Calculated properties

[r²SCAN with HSE06 band edges] O6Pb2TiZr [R3m, no. 160], Au dopant on a Ti site: most positive stable charge state = 1 e, lowest stable charge state = -3 e
[rev-vdW-DF2 on r²SCAN+rVV10 geometries] amorphous La2Si2O7, reaction La-O + CH3OH → La-OCH3 + H-O of one molecule with one La-O bond, at one 2.36 Å bond picked for a low transition state, with the attacked La bonded to 6 O, and the leaving O to 1 Si and 2 La at angles of 101° and 165° to the bond (remark: barely checked against measurements; a learned potential made the glass; other bonds change too; probably about 0.2 eV too low, to judge by coupled cluster on molecules; the search is unsure in glasses with a metal): relative TS energy ΔETS (w.r.t. the gas-phase reactant and guest-free glass) = -0.42 eV, E_act with respect to the molecule's most favorable state next to the bond = 0.40 eV
[DD-r²SCAN] beta-Ga2O3, Au dopant on a Ga site, Ga site surrounded by 6 O atoms averaging 2.00 Å away, m_tot(q = +1) = 1 μB, m_tot(q = 0) = 0 μB: (+1/0) defect level above the top of the valence band = 2.59 eV, donor ionization energy (+1/0) = 2.95 eV
[HSE06 ΔSCF on r²SCAN geometries] amorphous InGaO_x (In/Ga = 1/1), In atom (neighbours O at 2.08, 2.15, 2.16, 2.22 and 2.44 Å; H at 1.82 Å; nearest metal Ga at 3.03 Å; 1.82 Å from the defect) at an O vacancy holding one H (charge -1; as H on metal; the missing O was bonded to 3 In and 1 Ga; nearest metals In at 1.6 Å, Ga at 1.7 Å, In at 2.4 Å, In at 2.4 Å and Ga at 3.6 Å) (remark: not checked against measurements; a learned potential made the glass; metals trap two of the electrons, and in HSE06 such forms are almost never as stable as charge +1; without the cell's charged background, about 0.2 eV higher per unit of positive charge): ΔEB(In 3d) with respect to the pristine-film In average = -0.03 eV
[DD-PBE0 on HSE06 geometries] cubic O3Y2 [Ia-3, no. 206], Si dopant on an Y site, charge +2, spin 1/2, on the Y site with 6 O at a mean 2.28 Å, about C1 symmetry, nucleus: Y with 6 O at 2.21 to 2.48 Å, 2.23 Å from the atom with the most spin: spin density integrated over the atom's Voronoi cell = -0.013 electrons
[PBEsol ΔSCF on r²SCAN+rVV10 geometries] HfO2(001) (monoclinic, clean surface), surface Hf atom (bonded to 5 O, and to 2 F of the adsorbate; 0.9 Å below the adsorbate-free surface's top heavy atom) beside intact adsorbed MoF6, surface coverage 0.95 nm⁻² (remark: its lab check passed, but had no case like this; the surface is metastable, as it has a lower form; partly dissociated, with a bond stretched by over 18%; at best metastable, as a reacted form is lower; a bond of the surface opens; less sure for a transition metal in a compound): Hf 4f7/2 relative binding energy (substrate line set to zero) = 0.49 eV
[ωB97M-V/SMD//B3LYP-D4] aqueous In(OH)2(H2O)-OIn(OH)2(H2O) + HF + H3O⁺ reaction (In–O cleavage, In2O3 cluster model), explicit solvation by 3 extra waters, 1 molar etchant in preassociated form, bond from metal to entering group formed first (remark: this method missed its lab check; a structure keeps a stray imaginary mode; includes the metal's uptake of water; the metal may hold too few waters; forms with a further bridge, which can be much lower, were left out): ΔEel(INT1, bond intact, new non-aqua ligand on the metal) vs. separated reactants = -231.0 kJ/mol
[r²SCAN on r²SCAN+rVV10 geometries] α-cristobalite SiO2(101) with 4.9 single silanols per nm², C atom (bonded to H and 3 C; one of 3 alike) of intact adsorbed La(iPrCp)3, coverage 0.61 per nm²: C Bader charge (ground state) = 0.12 e, max–min spread in initial-state C 1s chemical shifts among like atoms = 0.15 eV
[r²SCAN+rVV10] hydrogenated amorphous silicon (a-Si:H) containing 10% hydrogen (H12Si108 supercell), reaction Si-Si + HCl → Si-Cl + H-Si of one molecule with one Si-Si bond, at one 2.29 Å bond picked as typical, with the attacked Si bonded to 1 H and 3 Si, and the leaving Si to 4 Si at angles of 103°, 113° and 123° to the bond, with the molecule beside it, before it reacts (remark: a learned potential made the glass): q_Bader(attacked Si) = 0.36 e, Bader charge of the leaving silicon = -0.14 e, QTAIM charge of the molecule's Cl atom = -0.36 e, AIM charge on the hydrogen atom being transferred = 0.28 e
[LAK on r²SCAN geometries] amorphous InGaO_x (In/Ga = 1/2), O atom (bonded to 2 In and 2 Ga; 2.80 Å from the defect) at an O vacancy holding one H (charge +1; as H on metal; the missing O was bonded to 2 Ga; nearest metals Ga at 1.8 Å, Ga at 2.0 Å, Ga at 2.7 Å, In at 3.3 Å and In at 3.6 Å) (remark: such values missed their lab check; a learned potential made the glass): ¹⁷O quadrupolar coupling constant C_Q = -3.16 MHz
[PBE0-D3(BJ)/SMD//B3LYP-D4] Si-O scission by HO2⁻(aq) (no O-O scission in the anion, SiO2 modeled as the cluster Si(OSiH3)2F-OSiH3), 3 additional explicit water molecules, 1 M etchant, associative mechanism (remark: this method missed its lab check; another of the molecules may react from a side branch more easily): activation free energy at 25 °C (largest rise from the reactants or any earlier minimum) = 58.6 kJ/mol, log10 of the per-bond transition state theory rate in s⁻¹ at 25 °C in 1 M etchant = 2.5
[r²SCAN+rVV10] C-doped tetragonal (P42/nmc) Hf0.5Zr0.5O2 with C on 1.56% of anion sites and charge-compensating O vacancies on 1.56% of O sites, unstressed, disorder represented by a single Hf16Zr16CO62 quasirandom cell (remark: the cell is held, and may deform if free): average Z*_Born(Hf) = 5.29 e, average Z*_Born(Zr) = 5.34 e, average Z*_Born(O) = -2.69 e, average Z*_Born(C) = -3.45 e
[HISS] alpha-Al2O3 [R-3c, no. 167], Be dopant on an Al site, net spin moment: 1 μB for charge 0, 0 μB for charge -1: mass-weighted displacement ΔQ between charge states 0 and -1 = 1.62 amu^½ Å, ΔR_max between charge states 0 and -1 = 0.16 angstrom
[rev-vdW-DF2] bare (-111) surface of the monoclinic polymorph of ZrO2, ordered monolayer of the thiol C12H23F3S (R-SH → RS* + H*, R = 12,12,12-trifluorododecyl, H* on a surface anion), 4.51 molecules per square nanometre, with 2 in the computational cell (remark: not checked against measurements; protons moved, so the layer isn't quite the equation's product): ΔE_rxn per molecule (vs uncoated surface + gas, negative if favourable) = -1.79 eV, monolayer formation energy per unit area from the uncoated surface and the gas (negative if favourable) = -8.1 eV/nm²
[RPBE on r²SCAN geometries] Si0.5Ge0.5(100)-(2×1), with one H on each dimer atom, then modified (H replaced by Cl: 0.8 per nm²), recoil ejection of Cl from the surface, kick along the outward normal to the Cl atom, which has 1 Cl-Si bond to the surface and is outermost, 1.22 nm² cell at 0 K (remark: not checked against measurements): single-point removal energy of neutral Cl with no geometry optimization = 3.94 eV
[r2SCAN] AlNTi2 [P63/mmc, no. 194], K dopant on an Al site (remark: not checked against measurements): K impurity formation energy, referenced to bulk K and bulk Al = 5.65 eV